Compound  Space group  Method  Compression modulus [GPa]
trigonal K₂AgVCl₆  P3̄m1  SevenNet-0 (machine-learned potential)  15